DFT results

Sr3Be4N4Te (space group I4/mcm)
functional: DD-r2SCANH with spin-orbit coupling
calculated band gap: 2.48 eV

O$_5$PPa (space group C2/c, #15)
functional: DFT-HSE06
calculated band gap: 5.02 eV

Ba$_{11}$F$_4$S$_6$Te$_3$ (space group R$\bar{3}$m, #166)
functional: DFT-HSE06
calculated band gap: 1.99 eV

NaLiMgS2 (space group P3m1)
functional: DFT-HSE06
calculated band gap: 3.95 eV

L21 CuRh$_2$Sn
functional: DFT-r2SCAN
calculated band gap: 0.00 eV

Ac$_2$O$_2$Po (space group I4/mmm, #139)
functional: r2SCAN+rVV10
calculated band gap: 2.23 eV

LiNbO3-type PbZnO3 (space group R3c)
functional: DFT-HSE06
calculated band gap: 1.20 eV

rhombohedral FOTm
functional: DFT-HSE06
remark: 4f levels left out
calculated band gap: 7.03 eV

intermetallic Nb$_3$Os$_2$CuSn$_3$ (space group Cc, #9)
functional: DFT-HSE06
calculated band gap: 0.91 eV

CaMg2Pt (space group Cmcm)
functional: DFT-r2SCAN
calculated band gap: 0.00 eV

F$_6$SbTl (space group R$\bar{3}$, #148)
functional: DFT-HSE06
calculated band gap: 5.34 eV

ClF$_5$NaSb (space group P1, #1)
functional: r2SCAN+rVV10
calculated band gap: 4.47 eV

intermetallic LiBaSrPt (space group F$\bar{4}$3m, #216)
functional: DFT-r2SCAN
calculated band gap: 0.00 eV

scheelite-type CaO$_4$Se
functional: DFT-HSE06
calculated band gap: 5.78 eV

RbBa3(N3)Te3 (space group P2/m)
functional: DFT-HSE06
calculated band gap: 2.39 eV

CsOH (space group Pnma)
functional: PBE0
calculated band gap: 5.56 eV